Calculated properties

With r2SCAN meta-GGA, we obtain for YIr2In [P63/mmc] (+4.5% uniaxial strain along [1-100]) a mean transverse strain of -1.758 %.

With r2SCAN meta-GGA, we obtain for Mg₇MnO₈ [P4/mmm, #123] (uniaxially strained by -1% along [110]) a mean transverse strain of 0.200 %.

Calculations on BaFeS2O8 [P-3m1] (-0.75% uniaxial strain along [0001]) with HSE06 hybrid DFT yield a mean transverse strain of 0.175 %.

Calculations on CsOsF6 [R-3m] (+1% uniaxial strain along [1-100]) with HSE06 hybrid DFT yield a mean transverse strain of -0.242 %.

Calculations on CoPtPd₂Si₅ [P3m1, #156] (uniaxially strained by +3% along [0001]) with r2SCAN meta-GGA yield a mean transverse strain of -1.093 %.

With r2SCAN meta-GGA, we obtain for In₂Ga₃As₃Sb₂ [R3m, #160] (uniaxially strained by +1.5% along [0001]) a mean transverse strain of -0.308 %.

With HSE06+D3, we obtain for Bi₄As₂Se₃ [P3̄m1, #164] (uniaxially strained by -1.5% along [11̄00]) a mean transverse strain of 0.439 %.

With HSE06 hybrid DFT, we obtain for tetragonal silver indium diselenide (uniaxially strained by +0.8% along [001]) a mean transverse strain of -0.345 %.

With HSE06 hybrid DFT, we obtain for wurtzite CdSe [P63mc] (-1.2% uniaxial strain along [1-100]) a mean transverse strain of 0.417 %.

Calculations on Zr₂InN [P6₃/mmc, #194] (uniaxially strained by -1% along [0001]) with r2SCAN meta-GGA yield a mean transverse strain of 0.312 %.

With DFT (PBEsol), we obtain for ordered Al₀.₅Ga₀.₅N [P3m1, #156] (uniaxially strained by -2.4% along [0001]) a mean transverse strain of 0.515 %.

With r2SCAN meta-GGA, we obtain for VWMoMn [P4₂/mmc, #131] (uniaxially strained by -1% along [001]) a mean transverse strain of 0.237 %.

Calculations on chalcopyrite copper gallium disulfide (uniaxially strained by -1% along [110]) with HSE06 hybrid DFT yield a mean transverse strain of 0.163 %.

With r2SCAN meta-GGA, we obtain for RhLiZnGa [Pm, #6] (uniaxially strained by +1.5% along [001]) a mean transverse strain of -0.346 %.

With DFT (PBEsol), we obtain for InMn₂Rh₃ [P4/mmm, #123] (uniaxially strained by -1.6% along [001]) a mean transverse strain of 0.590 %.

Calculations on AlSiO₃ [P3̄1m, #162] (uniaxially strained by +2% along [11̄00]) with HSE06 hybrid DFT yield a mean transverse strain of -0.460 %.

Calculations on stannite-type CZGS (uniaxially strained by +1% along [001]) with HSE06 hybrid DFT yield a mean transverse strain of -0.524 %.

With r2SCAN+D3(BJ), we obtain for α-stannous oxide [P4/nmm, #129] (uniaxially strained by +2.4% along [110]) a mean transverse strain of -0.434 %.

Calculations on ilmenite zinc tin trioxide (uniaxially strained by -3% along [0001]) with HSE06 hybrid DFT yield a mean transverse strain of 0.651 %.

With r2SCAN+D3(BJ), we obtain for 2H-TaS2 [P63/mmc] (+1.2% uniaxial strain along [1-100]) a mean transverse strain of -0.249 %.

With rev-vdW-DF2, we obtain for CoNiCl₆ [P3̄1m, #162] (uniaxially strained by +2% along [0001]) a mean transverse strain of -0.237 %.

Calculations on chalcopyrite-type ZGP (uniaxially strained by +1% along [110]) with HSE06 hybrid DFT yield a mean transverse strain of -0.223 %.

Calculations on Hf₂CoCu₃Al₂ [P3m1, #156] (uniaxially strained by -0.8% along [112̄0]) with r2SCAN meta-GGA yield a mean transverse strain of 0.223 %.

Calculations on Li₂CdSiTe₄ [I4̄2m, #121] (uniaxially strained by -0.75% along [001]) with HSE06 hybrid DFT yield a mean transverse strain of 0.221 %.

Calculations on TiCoGe [P6̄2m, #189] (uniaxially strained by +1.6% along [0001]) with DFT (PBEsol) yield a mean transverse strain of -0.547 %.

With r2SCAN meta-GGA, we obtain for hexagonal Mn₃Ge [P6₃/mmc, #194] (uniaxially strained by +0.75% along [0001]) a mean transverse strain of -0.140 %.

Calculations on Ta2N [P-31m] (+1.2% uniaxial strain along [1-100]) with r2SCAN meta-GGA yield a mean transverse strain of -0.333 %.

Calculations on Nb₃Mo₃PbGe [R3, #146] (uniaxially strained by +1% along [0001]) with r2SCAN meta-GGA yield a mean transverse strain of -0.313 %.

With r2SCAN meta-GGA, we obtain for PtIn₂GeO₆ [R3, #146] (uniaxially strained by +1.2% along [0001]) a mean transverse strain of -0.367 %.

Calculations on CrAu₂ [I4/mmm, #139] (uniaxially strained by +2.4% along [001]) with DFT (PBEsol) yield a mean transverse strain of -0.958 %.

With r2SCAN meta-GGA, we obtain for Mg₇Se₅Te₂ [R3m, #160] (uniaxially strained by +2% along [112̄0]) a mean transverse strain of -0.672 %.

Calculations on TaNb2MoS8 [P-6m2] (+1.5% uniaxial strain along [1-100]) with r2SCAN+D3(BJ) yield a mean transverse strain of -0.314 %.